Calculated properties

[LAK on r²SCAN geometries] non-crystalline In-Zn oxide of metal composition In:Zn = 2:1, O atom (bonded to 3 In and 1 Zn; 2.79 Å from the defect) at an O vacancy holding two H (charge 0; as two H on metals; the missing O was bonded to 4 In; nearest metals In at 1.9 Å, In at 2.1 Å, In at 2.4 Å, In at 2.6 Å and In at 3.4 Å) (remark: such values missed their lab check; a learned potential made the glass): C_Q (e²qQ/h) of ¹⁷O = -2.34 MHz
[DFT (r2SCAN)] amorphous In-Ga-Zn oxide (In:Ga:Zn = 3:2:1), O atom (bonded to 4 In; 3.26 Å from the defect) at interstitial H (charge -1; as a hydroxyl; nearest metals In at 2.6 Å, Ga at 2.6 Å, In at 2.6 Å, In at 2.6 Å and Ga at 2.9 Å) (remark: such values missed their lab check; a learned potential made the glass; it may ionize in a larger cell; metals trap two of the electrons, and in HSE06 such forms are almost never as stable as charge +1): C_Q (e²qQ/h) of ¹⁷O = -1.53 MHz, quadrupolar asymmetry parameter ηQ = 0.87
[DFT (r2SCAN)] amorphous indium gallium zinc oxide with an atomic ratio of In:Ga:Zn = 1:3:6, O atom (bonded to 1 Ga and 2 Zn; 3.35 Å from the defect) at an O vacancy holding one H (charge +1; as H on metal; the missing O was bonded to 4 Zn; nearest metals Zn at 2.0 Å, Zn at 2.0 Å, Zn at 2.9 Å, Zn at 2.9 Å and Zn at 3.3 Å) (remark: such values missed their lab check; a learned potential made the glass; the sign means little, as η is near 1): C_Q (e²qQ/h) of ¹⁷O = 2.50 MHz, quadrupolar asymmetry parameter ηQ = 0.99
[DFT (r2SCAN)] amorphous indium gallium zinc oxide with an atomic ratio of In:Ga:Zn = 1:1:4, O atom (neighbours Ga at 1.93 Å (which has 5 O), Zn at 2.02 Å (5 O), Ga at 2.05 Å (5 O), In at 2.20 Å (5 O); 2.44 Å from the defect) at interstitial H (charge -1; as H on metal; nearest metals Zn at 1.8 Å, Ga at 1.8 Å, Zn at 2.2 Å, Zn at 2.5 Å and Zn at 2.7 Å) (remark: such values missed their lab check; a learned potential made the glass; usually not the lowest form at this charge): C_Q (e²qQ/h) of ¹⁷O = 2.91 MHz, quadrupolar asymmetry parameter ηQ = 0.34
[HSE06 on r²SCAN geometries] non-crystalline In-Ga oxide of metal composition In:Ga = 1:5, O atom (bonded to 3 Ga at 1.85 to 1.91 Å) (the higher in coupling of 2 such), defect-free, quenched sample 5 (remark: such values missed their lab check; a learned potential made the glass): C_Q (e²qQ/h) of ¹⁷O = 6.42 MHz
[HSE06 on r²SCAN geometries] non-crystalline In-Ga oxide of metal composition In:Ga = 1:1, O atom (bonded to 1 In and 2 Ga at 1.84 to 2.10 Å), defect-free, quenched sample 7 (remark: such values missed their lab check; a learned potential made the glass): C_Q (e²qQ/h) of ¹⁷O = 4.86 MHz
[DFT (r2SCAN)] amorphous In-Ga-Zn oxide (In:Ga:Zn = 1:4:1), O atom (bonded to 1 In, 1 Ga and 1 Zn at 1.84 to 2.08 Å), defect-free, quenched sample 3 (remark: such values missed their lab check; a learned potential made the glass): C_Q (e²qQ/h) of ¹⁷O = 4.62 MHz, quadrupolar asymmetry parameter ηQ = 0.80
[DFT (r2SCAN)] amorphous In-Ga oxide (In:Ga = 1:2), O atom (bonded to 3 In and 1 Ga; 3.11 Å from the defect) at interstitial H (charge +1; as a hydroxyl; nearest metals Ga at 2.5 Å, In at 2.6 Å, Ga at 2.6 Å, In at 2.7 Å and In at 2.9 Å) (remark: such values missed their lab check; a learned potential made the glass): C_Q (e²qQ/h) of ¹⁷O = 1.41 MHz, quadrupolar asymmetry parameter ηQ = 0.64
[LAK on r²SCAN geometries] amorphous indium gallium zinc oxide with an atomic ratio of In:Ga:Zn = 2:3:1, O atom (bonded to 3 In; 3.31 Å from the defect) at an O vacancy holding one H (charge -1; as H on metal; the missing O was bonded to 2 In and 2 Ga; nearest metals Ga at 1.8 Å, In at 2.4 Å, Ga at 2.5 Å, In at 3.1 Å and In at 3.3 Å) (remark: such values missed their lab check; a learned potential made the glass; it may ionize in a larger cell; metals trap two of the electrons, and in HSE06 such forms are almost never as stable as charge +1): C_Q (e²qQ/h) of ¹⁷O = 5.47 MHz
[HSE06 on r²SCAN geometries] amorphous In-Ga oxide (In:Ga = 3:1), O atom (bonded to 3 In; to 4 In without the defect; 2.37 Å from the defect) (the higher in coupling of 2 such) at interstitial H (charge -1; as a hydroxyl; nearest metals In at 2.4 Å, In at 2.6 Å, In at 2.8 Å, In at 2.8 Å and In at 3.5 Å) (remark: such values missed their lab check; a learned potential made the glass; it may ionize in a larger cell; metals trap two of the electrons, and in HSE06 such forms are almost never as stable as charge +1; includes a lasting rearrangement of the glass): C_Q (e²qQ/h) of ¹⁷O = 5.86 MHz
[DFT (r2SCAN)] non-crystalline Ga-Zn oxide of metal composition Ga:Zn = 1:1, O atom (bonded to 1 Ga and 2 Zn; 2.61 Å from the defect) at interstitial H (charge +1; as a hydroxyl; nearest metals Ga at 2.4 Å, Ga at 2.5 Å, Ga at 2.6 Å, Zn at 2.9 Å and Zn at 3.1 Å) (remark: such values missed their lab check; a learned potential made the glass; includes a lasting rearrangement of the glass; the sign means little, as η is near 1): C_Q (e²qQ/h) of ¹⁷O = -4.62 MHz, quadrupolar asymmetry parameter ηQ = 0.90
[DFT (r2SCAN)] amorphous indium gallium zinc oxide with an atomic ratio of In:Ga:Zn = 2:1:3, O atom (bonded to 2 In and 2 Zn; 2.46 Å from the defect) at an O vacancy (charge +2; the missing O was bonded to 3 In and 1 Zn; nearest metals In at 2.1 Å, In at 2.4 Å, In at 2.7 Å, Zn at 2.8 Å and Zn at 3.4 Å) (remark: such values missed their lab check; a learned potential made the glass; includes a lasting rearrangement of the glass): C_Q (e²qQ/h) of ¹⁷O = 3.46 MHz, quadrupolar asymmetry parameter ηQ = 0.86
[HSE06 on r²SCAN geometries] amorphous In-Ga-Zn oxide (In:Ga:Zn = 3:1:2), O atom (bonded to 1 In, 1 Ga and 2 Zn; to 2 In and 2 Zn without the defect; 2.83 Å from the defect) at interstitial H (charge -1; as a hydroxyl; nearest metals In at 2.5 Å, In at 2.6 Å, Zn at 2.6 Å, Zn at 2.7 Å and Zn at 2.7 Å) (remark: such values missed their lab check; a learned potential made the glass; metals trap two of the electrons, and in HSE06 such forms are almost never as stable as charge +1; includes a lasting rearrangement of the glass): C_Q (e²qQ/h) of ¹⁷O = 2.27 MHz
[DFT (r2SCAN)] non-crystalline Ga-Zn oxide of metal composition Ga:Zn = 1:2, O atom (neighbours Zn at 1.93 Å (which has 4 O), Zn at 1.94 Å (4 O), Zn at 1.96 Å (4 O), Zn at 2.05 Å (5 O); 2.56 Å from the defect) at an O vacancy (charge 0; the missing O was bonded to 1 Ga and 3 Zn; nearest metals Ga at 1.4 Å, Zn at 1.6 Å, Zn at 2.2 Å, Zn at 2.3 Å and Zn at 3.2 Å) (remark: such values missed their lab check; a learned potential made the glass): C_Q (e²qQ/h) of ¹⁷O = -1.49 MHz, quadrupolar asymmetry parameter ηQ = 0.64
[DFT (r2SCAN)] amorphous indium gallium zinc oxide with an atomic ratio of In:Ga:Zn = 1:2:1, O atom (bonded to 2 Ga and 2 Zn at 1.89 to 2.04 Å), defect-free, quenched sample 5 (remark: such values missed their lab check; a learned potential made the glass): C_Q (e²qQ/h) of ¹⁷O = -1.87 MHz, quadrupolar asymmetry parameter ηQ = 0.77
[DFT (r2SCAN)] amorphous-phase In₂O₃, O atom (bonded to 3 In; 3.68 Å from the defect) at interstitial H (charge -1; as a hydroxyl; nearest metals In at 2.6 Å, In at 2.7 Å, In at 2.7 Å, In at 2.9 Å and In at 3.5 Å) (remark: such values missed their lab check; a learned potential made the glass; it may ionize in a larger cell; metals trap two of the electrons, and in HSE06 such forms are almost never as stable as charge +1; includes a lasting rearrangement of the glass): C_Q (e²qQ/h) of ¹⁷O = 5.02 MHz, quadrupolar asymmetry parameter ηQ = 0.38